At the LAK on r²SCAN geometries level, an O atom (bonded to 2 In and 1 Ga at 1.88 to 2.28 Å) in amorphous In-Ga-Zn-O (In:Ga:Zn = 3:2:1) (melt-quench model no. 5, without defects) (remark: such values missed their lab check; a learned potential made the glass) shows a ¹⁷O quadrupolar coupling constant C_Q of 4.89 MHz.

According to HSE06 on r²SCAN geometries, an O atom (neighbours Ga at 1.93 Å (which has 5 O), In at 2.08 Å (5 O), Ga at 2.21 Å (4 O), In at 2.40 Å (6 O); 3.01 Å from the defect) at interstitial H (charge -1; as H on metal; nearest metals Ga at 1.6 Å, In at 2.1 Å, Ga at 3.0 Å, Ga at 3.1 Å and Ga at 3.4 Å) in a-InGaO (In:Ga = 2:1) (remark: such values missed their lab check; a learned potential made the glass; usually not the lowest form at this charge; the sign means little, as η is near 1) has a ¹⁷O quadrupolar coupling constant C_Q of -2.71 MHz and a η<sub>Q</sub> of 0.90.

At the LAK on r²SCAN geometries level, an O atom (bonded to 4 In; 3.35 Å from the defect) at an O vacancy holding two H (charge 0; as two H on metals; the missing O was bonded to 4 In; nearest metals In at 2.2 Å, In at 2.2 Å, In at 2.2 Å, In at 2.4 Å and In at 3.7 Å) in a-InGaO (In:Ga = 3:1) (remark: such values missed their lab check; a learned potential made the glass) shows a ¹⁷O quadrupolar coupling constant C_Q of -2.12 MHz.

At the LAK on r²SCAN geometries level, an O atom (bonded to 4 Ga; 3.44 Å from the defect) at interstitial H (charge -1; as a hydroxyl; nearest metals Ga at 2.4 Å, Ga at 2.5 Å, Ga at 2.5 Å, Ga at 2.7 Å and Ga at 2.8 Å) in a-InGaO (In:Ga = 1:5) (remark: such values missed their lab check; a learned potential made the glass; metals trap two of the electrons, and in HSE06 such forms are almost never as stable as charge +1) shows a ¹⁷O quadrupolar coupling constant C_Q of -2.67 MHz.

At the HSE06 on r²SCAN geometries level, an O atom (of a hydroxyl; neighbours Ga at 1.90 Å (which has 4 O), Ga at 1.91 Å (4 O); H at 0.973 Å; 0.97 Å from the defect) at an O vacancy holding two H (charge +2; as one H on metal and a hydroxyl; the missing O was bonded to 2 Ga and 1 Zn; nearest metals Ga at 1.8 Å, Ga at 2.1 Å, Zn at 2.5 Å, Ga at 2.9 Å and Ga at 3.1 Å) in a-GaZnO (Ga:Zn = 5:1) (remark: such values missed their lab check; a learned potential made the glass) shows a ¹⁷O quadrupolar coupling constant C_Q of 7.26 MHz and a η<sub>Q</sub> of 0.70.

At the HSE06 on r²SCAN geometries level, an O atom (bonded to 2 Ga and 2 Zn; 2.69 Å from the defect) at an O vacancy holding one H (charge -1; as H on metal; the missing O was bonded to 1 In, 1 Ga and 2 Zn; nearest metals Zn at 1.9 Å, Zn at 2.0 Å, Ga at 2.2 Å, In at 2.2 Å and Ga at 3.4 Å) in amorphous In-Ga-Zn-O (In:Ga:Zn = 1:4:1) (remark: such values missed their lab check; a learned potential made the glass; metals trap two of the electrons, and in HSE06 such forms are almost never as stable as charge +1; includes a lasting rearrangement of the glass; the sign means little, as η is near 1) shows a ¹⁷O quadrupolar coupling constant C_Q of 3.61 MHz.

According to r²SCAN with semicore states, an O atom (bonded to 1 In, 2 Ga and 1 Zn at 1.88 to 2.13 Å) in amorphous In-Ga-Zn oxide (In:Ga:Zn = 2:3:1) (defect-free, quenched sample 5) (remark: such values missed their lab check; a learned potential made the glass) has a ¹⁷O quadrupolar coupling constant C_Q of -2.17 MHz.

According to HSE06 on r²SCAN geometries, an O atom (bonded to 3 Ga; 3.32 Å from the defect) at interstitial H (charge -1; as a hydroxyl; nearest metals Ga at 2.3 Å, Zn at 2.5 Å, Ga at 2.7 Å, Zn at 2.8 Å and Ga at 2.9 Å) in a-GaZnO (Ga:Zn = 2:1) (remark: such values missed their lab check; a learned potential made the glass; metals trap two of the electrons) has a ¹⁷O quadrupolar coupling constant C_Q of 5.84 MHz.

At the r2SCAN level, an O atom (bonded to 2 In and 1 Ga; 2.99 Å from the defect) at an O vacancy (charge +2; the missing O was bonded to 1 In and 2 Ga; nearest metals Ga at 2.0 Å, In at 2.1 Å, In at 2.8 Å, Ga at 3.0 Å and Ga at 3.1 Å) in amorphous InGaZnO<sub>4</sub> generated with a cooling rate of 270 K/ps (remark: such values missed their lab check; a learned potential made the glass) shows a ¹⁷O quadrupolar coupling constant C_Q of 4.93 MHz and a η<sub>Q</sub> of 0.82.

At the r²SCAN with semicore states level, an O atom (bonded to 3 Ga and 1 Zn at 1.92 to 2.22 Å) in a-GaZnO (Ga:Zn = 1:1) (melt-quench model no. 5, without defects) (remark: such values missed their lab check; a learned potential made the glass) shows a ¹⁷O quadrupolar coupling constant C_Q of 3.70 MHz.

According to r²SCAN with semicore states, an O atom (bonded to 3 Ga at 1.87 to 1.92 Å) (the higher in coupling of 2 such) in Ga<sub>2</sub>O<sub>3</sub> in the amorphous phase (melt-quench model no. 8, without defects) (remark: such values missed their lab check; a learned potential made the glass) has a ¹⁷O quadrupolar coupling constant C_Q of 6.53 MHz.

At the HSE06 on r²SCAN geometries level, an O atom (bonded to 4 In; 2.59 Å from the defect) at an O vacancy with one H 4.4 Å away (charge -1; as H on metal; the missing O was bonded to 2 In and 2 Zn; the metals nearest to the vacant site are In at 1.8 Å, In at 2.0 Å, Zn at 2.2 Å, Zn at 3.2 Å and In at 3.5 Å) in a-InZnO (In:Zn = 2:1) (remark: such values missed their lab check; a learned potential made the glass; the structure isn't a minimum in HSE06; it may ionize in a larger cell; metals trap two of the electrons, and in HSE06 such forms are almost never as stable as charge +1) shows a ¹⁷O quadrupolar coupling constant C_Q of -1.41 MHz.

At the HSE06 on r²SCAN geometries level, an O atom (bonded to 1 Ga and 3 Zn; 2.78 Å from the defect) (the higher in coupling of 2 such) at an O vacancy holding one H (charge -1; as H on metal; the missing O was bonded to 2 Ga and 1 Zn; nearest metals Ga at 1.6 Å, Zn at 2.0 Å, Ga at 2.9 Å, Zn at 3.0 Å and Zn at 3.3 Å) in amorphous Ga-Zn oxide (Ga:Zn = 1:5) (remark: such values missed their lab check; a learned potential made the glass; metals trap two of the electrons, and in HSE06 such forms are almost never as stable as charge +1) shows a ¹⁷O quadrupolar coupling constant C_Q of 2.98 MHz.

At the r2SCAN level, an O atom (bonded to 1 In and 2 Zn; 2.88 Å from the defect) at an O vacancy holding two H (charge +2; as one H on metal and a hydroxyl; the missing O was bonded to 4 Zn; nearest metals Zn at 1.8 Å, Zn at 2.1 Å, Zn at 2.7 Å, Zn at 2.9 Å and Ga at 3.5 Å) in amorphous In-Ga-Zn-O (In:Ga:Zn = 1:3:6) (remark: such values missed their lab check; a learned potential made the glass) shows a ¹⁷O quadrupolar coupling constant C_Q of 4.76 MHz and a η<sub>Q</sub> of 0.39.

At the LAK on r²SCAN geometries level, an O atom (bonded to 2 In and 1 Ga; 2.65 Å from the defect) at interstitial H (charge +1; as a hydroxyl; nearest metals Ga at 2.3 Å, Ga at 2.4 Å, In at 2.8 Å, Ga at 3.0 Å and Ga at 3.0 Å) in a-InGaO (In:Ga = 1:2) (remark: such values missed their lab check; a learned potential made the glass; the sign means little, as η is near 1) shows a ¹⁷O quadrupolar coupling constant C_Q of 4.63 MHz.